[DFT (r2SCAN)] orthorhombic Y7Fe2Se2 (space group Imm2, orthorhombic): orbital-resolved DOS at EF for Y 4d (eV⁻¹ per Y atom) = 0.46, orbital-resolved DOS at EF for Fe 3d (eV⁻¹ per Fe atom) = 0.29, orbital-resolved DOS at EF for Se 4p (eV⁻¹ per Se atom) = 0.046
[DFT (r2SCAN)] Sc2AsP (space group P4/mmm): orbital-resolved DOS at EF for Sc 3d (eV⁻¹ per Sc atom) = 0.13, orbital-resolved DOS at EF for As 4s (eV⁻¹ per As atom) = 0.00, orbital-resolved DOS at EF for As 4p (eV⁻¹ per As atom) = 0.081, orbital-resolved DOS at EF for P 3p (eV⁻¹ per P atom) = 0.081
[DFT (r2SCAN)] hexagonal Sc6CoAl2 (space group P-62m, hexagonal): orbital-resolved DOS at EF for Sc 3d (eV⁻¹ per Sc atom) = 0.61, orbital-resolved DOS at EF for Co 3d (eV⁻¹ per Co atom) = 0.18, orbital-resolved DOS at EF for Al 3p (eV⁻¹ per Al atom) = 0.25
[DFT (r2SCAN)] ErFe6Sn6 (space group Cmcm): orbital-resolved DOS at EF for Er 5d (eV⁻¹ per Er atom) = 0.60, orbital-resolved DOS at EF for Fe 3d (eV⁻¹ per Fe atom) = 0.50, orbital-resolved DOS at EF for Sn 5s (eV⁻¹ per Sn atom) = 0.035, orbital-resolved DOS at EF for Sn 5p (eV⁻¹ per Sn atom) = 0.16
[DFT (r2SCAN)] Sc3MgAg4 (space group P4/mmm): orbital-resolved DOS at EF for Sc 3d (eV⁻¹ per Sc atom) = 1.03, orbital-resolved DOS at EF for Ag 4d (eV⁻¹ per Ag atom) = 0.065
[DFT (r2SCAN)] tetragonal MgAg9In2 (space group P4/mmm, tetragonal): orbital-resolved DOS at EF for Ag 4d (eV⁻¹ per Ag atom) = 0.038, orbital-resolved DOS at EF for In 5s (eV⁻¹ per In atom) = 0.092, orbital-resolved DOS at EF for In 5p (eV⁻¹ per In atom) = 0.56
[DFT (r2SCAN)] orthorhombic Sr2Ca5Sn3N2 (space group Cmmm, orthorhombic): orbital-resolved DOS at EF for Sr 4d (eV⁻¹ per Sr atom) = 0.050, orbital-resolved DOS at EF for Ca 3d (eV⁻¹ per Ca atom) = 0.047, orbital-resolved DOS at EF for Sn 5s (eV⁻¹ per Sn atom) = 0.023, orbital-resolved DOS at EF for Sn 5p (eV⁻¹ per Sn atom) = 0.17, orbital-resolved DOS at EF for N 2p (eV⁻¹ per N atom) = 0.029
[DFT (r2SCAN)] CaAu2InAl (space group P4/nmm): orbital-resolved DOS at EF for Ca 3d (eV⁻¹ per Ca atom) = 0.41, orbital-resolved DOS at EF for Au 5d (eV⁻¹ per Au atom) = 0.084, orbital-resolved DOS at EF for In 5s (eV⁻¹ per In atom) = 0.052, orbital-resolved DOS at EF for In 5p (eV⁻¹ per In atom) = 0.45, orbital-resolved DOS at EF for Al 3p (eV⁻¹ per Al atom) = 0.53
[DFT (r2SCAN)] hexagonal Y3IrPd2Al3 (space group P-62m, hexagonal): orbital-resolved DOS at EF for Y 4d (eV⁻¹ per Y atom) = 0.68, orbital-resolved DOS at EF for Ir 5d (eV⁻¹ per Ir atom) = 0.34, orbital-resolved DOS at EF for Pd 4d (eV⁻¹ per Pd atom) = 0.12, orbital-resolved DOS at EF for Al 3p (eV⁻¹ per Al atom) = 0.47
[DFT (r2SCAN)] orthorhombic Y2RhIrIn4 (space group Amm2, orthorhombic): orbital-resolved DOS at EF for Y 4d (eV⁻¹ per Y atom) = 0.70, orbital-resolved DOS at EF for Rh 4d (eV⁻¹ per Rh atom) = 0.38, orbital-resolved DOS at EF for Ir 5d (eV⁻¹ per Ir atom) = 0.40, orbital-resolved DOS at EF for In 5s (eV⁻¹ per In atom) = 0.047, orbital-resolved DOS at EF for In 5p (eV⁻¹ per In atom) = 0.43
[DFT (r2SCAN)] orthorhombic Pd8Bi4Se (space group Pmm2, orthorhombic): orbital-resolved DOS at EF for Pd 4d (eV⁻¹ per Pd atom) = 0.48, orbital-resolved DOS at EF for Bi 6s (eV⁻¹ per Bi atom) = 0.079, orbital-resolved DOS at EF for Bi 6p (eV⁻¹ per Bi atom) = 0.56, orbital-resolved DOS at EF for Se 4p (eV⁻¹ per Se atom) = 1.12
[DFT (r2SCAN)] rhombohedral Ca4ZnTa3N8 (space group R-3m, rhombohedral): orbital-resolved DOS at EF for Ca 3d (eV⁻¹ per Ca atom) = 0.13, orbital-resolved DOS at EF for Zn 3d (eV⁻¹ per Zn atom) = 0.004, orbital-resolved DOS at EF for Ta 5d (eV⁻¹ per Ta atom) = 0.36, orbital-resolved DOS at EF for N 2p (eV⁻¹ per N atom) = 0.055
[DFT (r2SCAN)] MgNi5Al4 (space group P4/mmm): orbital-resolved DOS at EF for Ni 3d (eV⁻¹ per Ni atom) = 0.54, orbital-resolved DOS at EF for Al 3p (eV⁻¹ per Al atom) = 0.26
[DFT (r2SCAN)] LaTi2Sn (space group Cmcm): orbital-resolved DOS at EF for La 5d (eV⁻¹ per La atom) = 0.37, orbital-resolved DOS at EF for La 4f (eV⁻¹ per La atom) = 0.046, orbital-resolved DOS at EF for Ti 3d (eV⁻¹ per Ti atom) = 0.50, orbital-resolved DOS at EF for Sn 5s (eV⁻¹ per Sn atom) = 0.012, orbital-resolved DOS at EF for Sn 5p (eV⁻¹ per Sn atom) = 0.37
[DFT (r2SCAN)] D022 TiAl3 (space group I4/mmm): orbital-resolved DOS at EF for Ti 3d (eV⁻¹ per Ti atom) = 1.05, orbital-resolved DOS at EF for Al 3p (eV⁻¹ per Al atom) = 0.13
[DFT (r2SCAN)] Er5Co2Te2 (space group Cmcm): orbital-resolved DOS at EF for Er 5d (eV⁻¹ per Er atom) = 0.57, orbital-resolved DOS at EF for Co 3d (eV⁻¹ per Co atom) = 0.40, orbital-resolved DOS at EF for Te 5s (eV⁻¹ per Te atom) = 0.008, orbital-resolved DOS at EF for Te 5p (eV⁻¹ per Te atom) = 0.059
[DFT (r2SCAN)] tetragonal Ca2Cu3Ga4Si (space group P-4m2, tetragonal): orbital-resolved DOS at EF for Ca 3d (eV⁻¹ per Ca atom) = 0.33, orbital-resolved DOS at EF for Cu 3d (eV⁻¹ per Cu atom) = 0.11, orbital-resolved DOS at EF for Ga 4s (eV⁻¹ per Ga atom) = 0.043, orbital-resolved DOS at EF for Ga 4p (eV⁻¹ per Ga atom) = 0.44, orbital-resolved DOS at EF for Si 3p (eV⁻¹ per Si atom) = 0.19
[DFT (r2SCAN)] hexagonal YMgRh (space group P-62m, hexagonal): orbital-resolved DOS at EF for Y 4d (eV⁻¹ per Y atom) = 0.72, orbital-resolved DOS at EF for Rh 4d (eV⁻¹ per Rh atom) = 0.29
[DFT (r2SCAN)] cubic YMgPdPt (space group F-43m, cubic): orbital-resolved DOS at EF for Y 4d (eV⁻¹ per Y atom) = 0.82, orbital-resolved DOS at EF for Pd 4d (eV⁻¹ per Pd atom) = 0.15, orbital-resolved DOS at EF for Pt 5d (eV⁻¹ per Pt atom) = 0.24
[DFT (r2SCAN)] trigonal PdCu3Au7 (space group P3m1, trigonal): orbital-resolved DOS at EF for Pd 4d (eV⁻¹ per Pd atom) = 0.27, orbital-resolved DOS at EF for Cu 3d (eV⁻¹ per Cu atom) = 0.12, orbital-resolved DOS at EF for Au 5d (eV⁻¹ per Au atom) = 0.10
[r2SCAN+U] Ba3Ta2MoO9 (space group P-3m1): orbital-resolved DOS at EF for Ba 5d (eV⁻¹ per Ba atom) = 0.038, orbital-resolved DOS at EF for Ta 5d (eV⁻¹ per Ta atom) = 0.61, orbital-resolved DOS at EF for Mo 4d (eV⁻¹ per Mo atom) = 0.26, orbital-resolved DOS at EF for O 2p (eV⁻¹ per O atom) = 0.025
[DFT (r2SCAN)] orthorhombic Ho2Rh3Ge5 (space group Ibam, orthorhombic): orbital-resolved DOS at EF for Ho 5d (eV⁻¹ per Ho atom) = 0.46, orbital-resolved DOS at EF for Rh 4d (eV⁻¹ per Rh atom) = 0.56, orbital-resolved DOS at EF for Ge 4s (eV⁻¹ per Ge atom) = 0.045, orbital-resolved DOS at EF for Ge 4p (eV⁻¹ per Ge atom) = 0.27
[DFT (r2SCAN)] tetragonal SrAu2SnGe (space group P4/nmm, tetragonal): orbital-resolved DOS at EF for Sr 4d (eV⁻¹ per Sr atom) = 0.30, orbital-resolved DOS at EF for Au 5d (eV⁻¹ per Au atom) = 0.11, orbital-resolved DOS at EF for Sn 5s (eV⁻¹ per Sn atom) = 0.095, orbital-resolved DOS at EF for Sn 5p (eV⁻¹ per Sn atom) = 0.37, orbital-resolved DOS at EF for Ge 4s (eV⁻¹ per Ge atom) = 0.043, orbital-resolved DOS at EF for Ge 4p (eV⁻¹ per Ge atom) = 0.51
[DFT (r2SCAN)] orthorhombic CaPd2Ge (space group Pnma, orthorhombic): orbital-resolved DOS at EF for Ca 3d (eV⁻¹ per Ca atom) = 0.24, orbital-resolved DOS at EF for Pd 4d (eV⁻¹ per Pd atom) = 0.22, orbital-resolved DOS at EF for Ge 4s (eV⁻¹ per Ge atom) = 0.037, orbital-resolved DOS at EF for Ge 4p (eV⁻¹ per Ge atom) = 0.52